Calculations on an F atom (bonded to Si of the surface; F-surface Si 1.61 Å) of reacted MoF6 (split into F3Mo (on N) and 3 × F (on Si)) on bare β-Si3N4 (0001) surface (coverage 0.67 per nm²) with HSE06 ΔSCF on r2SCAN+rVV10 geometries (remark: its lab check passed, but had no case like this; the surface is metastable, as it has a lower form; other products may be lower) yield a binding energy Eb of the fluorine 1s level with respect to the vacuum level of the surface without adsorbates (calibrated to one measured line) of 691.97 eV. With HSE, we obtain for an iridium dopant on a hafnium site in monoclinic hafnia (charge 0, spin 1/2, about C1 symmetry, nucleus: Hf with 7 O at 2.04 to 2.22 Å, 3.18 Å from the atom with the most spin) (remark: hardly checked against measurements for such a metal; the isotropic part lacks core polarization) a hafnium-177 hyperfine interaction tensor eigenvalue closest to zero of 18.9 MHz, an intermediate-magnitude principal value of the ¹⁷⁷Hf hyperfine tensor of 19.7 MHz and a largest-magnitude principal value of the ¹⁷⁷Hf hyperfine tensor of 22.5 MHz. With HSE06 on r2SCAN geometries, we obtain for an O atom (neighbours Zn at 1.94 Å (which has 4 O), In at 2.14 Å (5 O), In at 2.19 Å (6 O), Zn at 2.50 Å (4 O); 2.73 Å from the defect) at interstitial H (charge -1; as H on metal; nearest metals Zn at 1.6 Å, Zn at 1.7 Å, Zn at 3.2 Å, Zn at 3.2 Å and Zn at 3.2 Å) in amorphous In-Zn oxide (In:Zn = 1:2) (remark: such values missed their lab check; a learned potential made the glass; usually not the lowest form at this charge) a ¹⁷O NMR quadrupolar coupling parameter C_Q of -2.45 MHz and a ηQ of 0.64. Calculations on the reaction H2* → 2 H* on Ru/Si-terminated CsCl-type RuSi(110) precovered with 14.4 Si per nm² (0.97 nm² cell) with RPBE//rev-vdW-DF2 (remark: the surface itself rearranges) yield a reverse activation energy relative to the separately adsorbed products of 1.42 eV. Calculations on the complex formed by an aluminum dopant on a silicon site and a magnesium dopant on a silicon site in 4H-silicon carbide [P63mc] (4H polytype, charge 0, spin 3/2, on the hexagonal site of Si and the quasi-cubic site of Si, about Cs symmetry, nucleus: Si with 4 C at 1.86 to 1.89 Å, 3.69 Å from the atom with the most spin, mean of 2 alike) with HSE (remark: the isotropic part lacks core polarization) yield an isotropic hyperfine interaction with the ²⁹Si nucleus of 8.97 MHz and an anisotropic ²⁹Si hyperfine constant b (A∥ = a + 2b) of -0.46 MHz. Calculations on the aqueous Sn(OH)-OSnOH + HCl reaction (Sn–O cleavage, SnO cluster model) (3 further explicit waters, etchant at 1 mol/L, its parts already together, a path on which the metal first binds the new group) with ωB97M-V/SMD//B3LYP-D4 (remark: this method missed its lab check; no saddle was found, so a constrained structure stands in for it; includes the metal's uptake of water; the metal may hold too few waters; forms with a further bridge, which can be much lower, were left out) yield a relative free energy of TS2 at 25 °C (Sn-O cleavage, separated reactants taken as zero) of -105.9 kJ/mol. With DD-RSH-CAM, we obtain for a niobium dopant on an aluminum site in Al7BN8 [Cm] (an ordered alloy, on the 4b site with 4 N neighbours at a mean 1.90 Å) (remark: a charge may not be stable; the carriers may be the host's own) a lowest stable charge state of -4 e. With LAK on r2SCAN geometries, we obtain for a Zn atom (bonded to 4 O; 3.02 Å from the defect) at interstitial H (charge -1; as a hydroxyl; nearest metals Ga at 2.3 Å, In at 2.8 Å, In at 2.8 Å, In at 2.9 Å and Ga at 2.9 Å) in amorphous 2:3:1 indium-gallium-zinc oxide (remark: such values missed their lab check; a learned potential made the glass; metals trap two of the electrons, and in HSE06 such forms are almost never as stable as charge +1; includes a lasting rearrangement of the glass; the sign means little, as η is near 1) a ⁶⁷Zn quadrupole coupling constant (C_Q) of 7.0 MHz. Calculations on an excess Y atom dissolved in porous OSG (SiCOH) at two methyl groups per three Si (mean over cells' lowest sites) with DD-PBE0 on r2SCAN geometries (remark: not checked against measurements; the glass is a bond-switching model) yield a (+1/+2) charge transition level above the VBM of 4.07 eV and a (0/+1) charge transition level above the VBM of 7.75 eV. Calculations on ZnEt2 adsorbed on hydroxylated rutile SnO2(110), with 4.7 terminal OH and 4.7 bridging OH per nm² (coverage 0.78 per nm², intact) with r2SCAN+rVV10 (remark: the gap nearly closes, so it's sensitive to the cell and method; at best metastable, as a reacted form is lower in r2SCAN+rVV10) yield a surface distortion energy of 0.09 eV, an adsorbate contribution to the deformation energy of 0.09 eV, an adsorbate-surface interaction energy E_int at the adsorbed geometry of -0.88 eV and an adsorption energy contribution from nonlocal vdW correlation of -0.44 eV. With transition-state theory on r2SCAN+rVV10, we obtain for a single Co adatom on monolayer 1T-HfSe2 (remark: this method missed its lab check on barriers; may depend on the cell and k-mesh; assumes that the spin changes freely along the path; functionals disagree on its spin) a hopping rate per path in the easiest direction at 25 °C of 0.62 s⁻¹, a hopping rate per path in the easiest direction at 100 °C of 240 s⁻¹, a hopping rate per path in the easiest direction at 250 °C of 220000 s⁻¹ and a hopping rate per path in the easiest direction at 400 °C of 9.4e+06 s⁻¹. Calculations on an O vacancy with added H near the interface of amorphous HfO2 on amorphous SiO2 (model 2) (0.3 Å into the amorphous HfO2 from interface 1) with HSE (remark: one site in one model; a lower structure may be missing; the passivant doesn't stay bonded at the defect; an unsure charge correction; not checked against measurements) yield an Eb (positive if bound) vs. interstitial H 3.9 Å into amorphous SiO2, EF at the valence band maximum of amorphous HfO2 of -0.08 eV. Calculations on the decomposition of NH3* to NH2* + H* over Al/Co-terminated CoAl(110) in the presence of coadsorbed AlCl (6.6 nm⁻²) (0.91 nm² cell) with harmonic transition-state theory on rev-vdW-DF2 (remark: this method missed its lab check on clean surfaces' barriers; any barrier to entering the layer is left out) yield a common logarithm of the reaction probability per surface collision from the gas phase at 300 °C, layer blocking not included of -4.6. With DD-r2SCAN, we obtain for a sulfur dopant on an oxygen site in ordered Hf0.5Zr0.5O2 [Pc] (on the O site with 2 Hf + 2 Zr neighbours at a mean 2.19 Å, net spin 1 μB at charge +5 and 0 μB at charge +4, in a metastable form at charge +5) (remark: it has rearranged away from the named sites; one charge is never the lowest (negative U); an unsure charge correction; a lower structure may be missing; the host itself traps this carrier about as well) a (+4/+5) charge transition level above the VBM of 0.47 eV and a (+4/+5) charge transition level below the CBM of 5.86 eV. Calculations on interstitial iron (Fe_{i}) diffusion in TaC (tantalum monocarbide) [Fm-3m] with PBEsol on r2SCAN geometries (remark: not checked against measurements) yield a migration energy for three-dimensional diffusion of 2.12 eV and a formation energy of the highest transition state for Fe migration, referenced to bulk Fe of 7.22 eV. With ωB97M-V//r2SCAN+rVV10, we obtain for the reaction N2H4 → NHNH2* + H* (dissociative adsorption) on bare GaN(10-10) (0.99 nm² cell) (remark: not checked against measurements) an adsorption energy of the reactant before it reacts (negative values mean binding) of -2.07 eV, a reaction energy ΔE, separated reactants → product of -2.63 eV and a best-site reaction energy, separated reactants to product (best of the sites found) of -3.14 eV. Calculations on the intermediate in the aqueous cleavage of the Si-O bond of Si(OH)3-OB(OH)2 (a cluster model of borosilicate glass) by H2F3⁻ (3 further explicit waters, etchant at 1 mol/L, associative path; at this point: adduct) with B3LYP-D4/C-PCM yield an interatomic distance r(Si-O) for the bond to the departing group of 1.731 Å, a new-bond length d(Si–F) of 1.748 Å and an angle between the newly bound group and the leaving group at the reaction center of 178 degrees. With r²SCAN, we obtain for oxygen in an interstitial position in WN (tungsten mononitride) [Pm-3m] (most stable site, O takes a site of N and pushes that atom out, O next to 4 W, host N displaced off the lattice sites) a minimum O-W distance of 2.11 Å and an O–vacancy distance (vacancy on the nearest ideal N site) of 0.01 Å. With r2SCAN ΔSCF on r2SCAN+rVV10 geometries, we obtain for an O atom (bonded to H and C, and to Zn of the surface; donating an H bond to O) of intact adsorbed MeOH on bare wurtzite ZnO(10-10) (coverage 0.75 per nm²) (remark: not checked against measurements) a ΔBE(O 1s) vs. O bonded to H and C in MeOH(g) of -1.03 eV, an initial-state part of the O 1s shift (relative to O bonded to H and C in gaseous MeOH) of 1.24 eV and a final-state (screening) part of the O 1s shift (relative to O bonded to H and C in gaseous MeOH) of -2.27 eV. With HSE06+D3(BJ)//r2SCAN+rVV10, we obtain for Ru4 cluster adsorbed on monolayer MoTe2 (unreacted with the surface) (remark: the same calculation in r2SCAN+rVV10 missed its lab check; rests on an intact structure that is metastable against reacting with the surface; the flat form isn't level) an energy of the heaped or upright form relative to the flat-lying form of 0.50 eV. With LAK on r2SCAN geometries, we obtain for an O atom (bonded to 2 Ga and 1 Zn; 2.78 Å from the defect) at an O vacancy holding two H (charge 0; as two H on metals; the missing O was bonded to 1 Ga and 2 Zn; nearest metals Ga at 1.9 Å, Zn at 1.9 Å, Zn at 2.1 Å, Zn at 3.1 Å and Ga at 3.3 Å) in amorphous 1:1:2 indium-gallium-zinc oxide (remark: such values missed their lab check; a learned potential made the glass) a ¹⁷O NMR quadrupolar coupling parameter C_Q of 5.11 MHz. Calculations on an O atom (bonded to 3 Hf at 2.04 to 2.15 Å; 4.3 Å into the amorphous HfO2 from the interface) in a stack of amorphous HfO2 on amorphous In3GaZn2O8 with HSE06 ΔSCF (remark: atoms' shifts narrowly missed their lab check; one small model of the interface) yield a core-level shift (CLS) of O 1s from its mean binding energy at interior sites of the amorphous HfO2 of 0.08 eV. With RPBE on rescaled r2SCAN geometries, we obtain for B trapped at a vacancy of Si in TiSi2 [Cmcm] (the lowest of the inequivalent Si sites, B next to 2 Si and 6 Ti, including the vacancy's formation, B taken from B2H6 with release of H2, removed Si referred to the pure element) (remark: not checked against measurements) an E_sol (no ZPE) of 0.53 eV and a heat of solution with the ZPE correction calculated in r2SCAN of 0.19 eV. Calculations on the band of the symmetric N-C stretch of CH3 bonded to N (3 modes per cell) at the reacting site after the step Hf-O-H* + Hf(NMe2)4 → Hf-O-Hf(NMe2)3* + HNMe2 (earlier: HfCl4 binds at O-H and loses Cl as HCl, then H2O replaces the grafted group's Cl with OH, releasing HCl (three times)) on α-cristobalite SiO2(101) with a single-silanol density of 4.9 nm⁻² (1.6 nm² cell) with rev-vdW-DF2 (remark: such values missed their lab check in r2SCAN+rVV10; the product may have lower forms) yield an intensity-weighted average harmonic wavenumber of 954 cm⁻¹.